Calculated properties

According to r2SCAN+D3(BJ)+SOC, the point defect C_i⁰ in SnYMg2N in P4/mmm (30-atom cell, from the pure elements) (remark: doubtful: it includes the strain energy of another functional's geometry) has a formation enthalpy of 2.42 eV.